First-principles data

DFT (PBEsol) gives Cs2HgClBr3 [Immm, No. 71] a hole eff. mass (directional harmonic avg.) of 0.564 m₀, a VRH shear modulus G of 5.30 GPa, an aggregate Young's modulus Y (VRH) of 14.29 GPa, a polycrystalline Poisson's ratio ν (Hill average) of 0.349 and a polycrystalline longitudinal elastic wave velocity v_l of 2.201 km s⁻¹.

r2SCAN+D4+SOC gives Au5Cu4Ga2 [C2/m, No. 12] a calculated band-gap energy of 0.00 eV.

DFT (PBEsol) predicts that Al substituting for Ge in GeS2 [I-42d] (10% Al) (remark: doubtful: the moment doesn't fit the electron count, so bands are partly filled on this k-mesh) has a M_tot per cell of 0.706 Bohr magnetons and a largest on-site spin moment of 0.048 Bohr magnetons.

r2SCAN+D3(BJ) predicts that N on the O site (site 2 of 2) in LiC2HO2 [P-1, No. 2] (1 in 16) (remark: doubtful: the cell isn't fully relaxed) has a M_tot per cell of 1 Bohr magnetons and a largest on-site spin moment of 0.471 Bohr magnetons.

MS-PBEl gives MnFeAs(110) surface [F-43m, No. 216] (9.6 Å film) (remark: doubtful) a magnetic moment of 0.66 μ_B/atom.

DFT (PBEsol) predicts that Cd2Hg2ZnTe5(100) surface [I-4m2, No. 119] (4.5 Å film) has a calculated band-gap energy of 1.49 eV.

r2SCAN meta-GGA gives Hf6ZrTi2(11-20) surface [P6/mmm, No. 191] (9.7 Å film) a mean distance to the closest neighbouring atom of 2.857 Å, a slab thickness between the outermost nuclei of 7.561 Å and a separation of the closest pair of atoms of 2.654 Å.

vdW-DF-cx gives InAl2BP4 [R3m] a calculated gap between the highest occupied and lowest unoccupied levels of 0.168 eV.

r2SCAN meta-GGA gives the (10-10) surface of La2PdAl6 [P-3m1] (10.5 Å film) a mean distance to the closest neighbouring atom of 2.706 Å, a slab thickness between the outermost nuclei of 8.841 Å and a separation of the closest pair of atoms of 2.525 Å.

DFT (PBEsol) gives orthorhombic KCNS(010) surface (9.9 Å film) an E_vac − E_VBM of 5.97 eV.

HSE06 hybrid DFT gives ε-Ni3N(11-20) surface (4.5 Å film) (remark: doubtful: it includes the strain energy of another functional's geometry) a surface energy γ of 1.92 J m-2.

HSE06 hybrid DFT gives Sn substituting for Nb (next to 1 C and 5 N) in Ti5Nb3C2N6 [Pm] (1 in 6) (remark: doubtful: it includes the strain energy of another functional's geometry) a substitution energy of 5.79 eV.

HSE06 hybrid DFT gives the (100) surface of Au8Ga3Sn2 [C2/m] (6.7 Å film) a calculated band-gap energy of 0.00 eV.

DFT (PBEsol) gives Hg on the In site in NbMn4In [F-43m, No. 216] (1 in 4) a density of states within about 0.4 eV of the Fermi energy of 1.164 states/eV per atom, a degree of spin polarisation around E_F of 35.50 %, a M_tot per cell of 12.16 Bohr magnetons and a largest on-site spin moment of 0.914 Bohr magnetons.

DFT-LDA predicts that a neutral S vacancy (site 3 of 3) in Sc8P3S4 [C2/m, No. 12] (30-atom cell) has a density of states within about 0.4 eV of the Fermi energy of 0.481 states/eV per atom.

r2SCAN+D3(BJ) predicts that a neutral F vacancy (next to 1 Ge) in Ge2VF8 [C2/m, No. 12] (33-atom cell) has a mean outward NN displacement Δr around the defect of 0.392 Å and a maximum atomic displacement in the host lattice of 1.244 Å.

HSE06 hybrid DFT predicts that YHfP2(11-20) surface [R-3m, No. 166] (5.7 Å film) has a density of states within about 0.2 eV of the Fermi energy of 0.277 states/eV per atom.

HSE06 hybrid DFT gives a neutral O vacancy (site 7 of 10) in TaNbV2O10 [P1] (28-atom cell, from the pure elements) a formation energy of 0.61 eV.

GW (G₀W₀@r2SCAN) predicts that Li10CuAgO8 [C2/m, No. 12] has a calculated band-gap energy of 3.56 eV.

HSE06 hybrid DFT predicts that CaNiAl(010) surface [Pbcm, No. 57] (15.0 Å film) has a calculated band-gap energy of 0.00 eV.

r2SCAN meta-GGA predicts that MnCu2Al Heusler alloy(110) surface (8.3 Å film) has a magnetic moment of 1.04 μ_B/atom.

r2SCAN meta-GGA gives neutral Ta on the Ga site in TaRhCuGa [F-43m, No. 216] (32-atom cell) a mean outward NN displacement Δr around the defect of 0.043 Å and a maximum atomic displacement in the host lattice of 0.426 Å.

DFT (PBEsol) predicts that a neutral N vacancy (site 2 of 2) in Hf8C3N3S2 [P-3m1, No. 164] (48-atom cell) has a density of states within about 0.4 eV of the Fermi energy of 0.308 states/eV per atom.

r2SCAN+SOC gives Ag substituting for Mo (site 2 of 3) in Nb2W2Mo3C7 [P3m1] (11.1% Ag) a density of states within about 0.4 eV of the Fermi energy of 0.357 states/eV per atom.

HSE06 hybrid DFT predicts that a neutral Ga vacancy in MgRhGa [P31m, No. 157] (27-atom cell, from the pure elements) (remark: doubtful: it includes the strain energy of another functional's geometry) has a formation energy of 1.81 eV.

DFT (PBEsol) predicts that SrMgIn3(100) surface [I-4m2, No. 119] (9.3 Å film) (remark: doubtful) has a density of states within about 0.2 eV of the Fermi energy of 0.478 states/eV per atom.

r2SCAN meta-GGA predicts that a neutral N vacancy (site 1 of 2) in TaWN [P31m] (27-atom cell) has a density of states within about 0.4 eV of the Fermi energy of 0.459 states/eV per atom.

HSE06 hybrid DFT gives As on the O site (3-fold site) in sodalite-type Ca4Al6O13 (1 in 26) a calculated maximum bandgap in the neighbourhood of the Fermi energy of 2.273 eV, a calculated gap between the highest occupied and lowest unoccupied levels of 2.273 eV, a M_tot per cell of 1 Bohr magnetons and a largest on-site spin moment of 0.381 Bohr magnetons.

HISS gives Hf6HgPb2 [P-62m] a density of states within about 0.4 eV of the Fermi energy of 0.485 states/eV per atom.

HSE06 hybrid DFT predicts that Ni on the In site (6-fold site) in Pd2In3 [P-3m1, No. 164] (1 in 18) (remark: doubtful) has a substitution energy of 1.80 eV.

r2SCAN meta-GGA predicts that Mo3N2 [C2/c, No. 15] has a density of states within about 0.4 eV of the Fermi energy of 0.557 states/eV per atom.

optPBE-vdW gives Bi on the Sn site in Ag2MnSnS4 [I-4, No. 82] (1 in 4) (remark: doubtful: it includes the strain energy of another functional's geometry) a substitution energy of 1.07 eV.